Calculated properties

Calculations on a VTiO₄(100) slab (space group Cmmm, orthorhombic) (13.0 Å thick film) with GGA-PBE yield a surface formation energy of 0.19 J/m^2.
With r²SCAN, we obtain for a TiTaCN(11-20) slab (space group R3m, rhombohedral) (4.6 Å thick film) a surface formation energy of 3.33 J/m^2.